Calculations on the (110) surface plane of AgCuZnGeTe4 (space group I-4, tetragonal) with RPBE yield a hydrogen adsorption energy calculated with the RPBE functional of 0.36 eV.

Calculations on the (010) surface plane of AuGeTe (space group Pmn21, orthorhombic) with RPBE yield a hydrogen adsorption energy calculated with the RPBE functional of 0.77 eV.

With RPBE, we obtain for the (001) surface plane of FeB-type zirconium monogermanide (slab: large) a hydrogen adsorption energy calculated with the RPBE functional of -0.013 eV.

With RPBE, we obtain for the (001) surface plane of Ba2Ti5O9 (space group P4/mmm, tetragonal) (slab: large) a hydrogen adsorption energy calculated with the RPBE functional of -0.579 eV.